First-principles data

| compound | space group | functional | result |
|---|---|---|---|
| LuRe2Si2 | I4/mmm | r²SCAN | enthalpy of formation -0.46 eV per atom |
| Zr$_{2}$Tc | Cmcm | r²SCAN | enthalpy of formation -0.31 eV per atom |
| LiTl2YCl6 | R-3 | r2SCAN+rVV10 | enthalpy of formation -2.02 eV per atom |
| BaTl$_{3}$Ge | I4mm | GGA-PBEsol | calculated band gap 0.00 eV |
| In$_{2}$SiF$_{6}$ | Fm$\bar{3}$m | G0W0 with spin-orbit coupling | calculated band gap 6.53 eV |
| Lu2TiO5 | P-1 | r²SCAN | magnetization M 0.00 μB per atom |
| holmium digallide (HoGa$_{2}$) | P6/mmm | r²SCAN | minimum over directions of the r2SCAN phonon-limited resistivity ρ at 300 K 25.06 uOhm cm; ratio of the largest to the smallest principal resistivity calculated with r2SCAN 2.07; phonon-limited resistivity at 77 K from the Ziman formula (r2SCAN) 6.50 uOhm cm; temperature coefficient of the phonon-limited resistivity at 300 K 0.344 % per K; τ$_{Drude}$ (300 K, r2SCAN) 6.5 fs; ħω_p (r²SCAN) 4.98 eV |
| copper zinc silicon selenide (Cu$_{2}$ZnSiSe$_{4}$) | I$\bar{4}$ | HSE | V/N 21.5 Å^3/atom |